We ran DFT-HSE06 on Li on Zn's site next to a vacancy of Zn in wurtzite ZnO in P63mc (charge -2, spin 1/2, about C1 symmetry, nucleus: Li with 4 O at 1.92 to 1.98 Å, part of the defect, 1.98 Å from the atom with the most spin) and found that its ⁷Li principal hyperfine coupling constant of smallest magnitude is 2.90 MHz, its ⁷Li A-tensor eigenvalue with the second-largest absolute value is -5.77 MHz and its ⁷Li principal hyperfine coupling constant of largest magnitude is -6.56 MHz.